DFT results

low-density amorphous InGaZnO$_{4}$ (5.53 g/cm³), In atom (neighbours O at 2.07, 2.09, 2.28, 2.37 and 2.37 Å; nearest metal Zn at 3.14 Å; 2.11 Å from the defect) with the most spin in its sphere at an O vacancy (charge +1; the missing O was bonded to 2 In and 1 Zn; nearest metals In at 2.1 Å, In at 2.1 Å, Zn at 2.7 Å, Zn at 3.6 Å and Zn at 3.7 Å) / HSE06 on r²SCAN geometries (remark: not checked against measurements; a learned potential made the glass; it may ionize in a larger cell; this method's Ga and In couplings were 30 to 70% too small in two measured radicals; the isotropic part lacks core polarization; this form is never the stable one in HSE06) / isotropic part of the ¹¹⁵In hyperfine tensor 2667 MHz / A$_{min}$(¹¹⁵In) (hyperfine principal value of smallest magnitude) 2613 MHz / ¹¹⁵In hyperfine interaction along the principal axis of second-strongest coupling 2617 MHz / ¹¹⁵In hyperfine interaction along the principal axis of strongest coupling 2770 MHz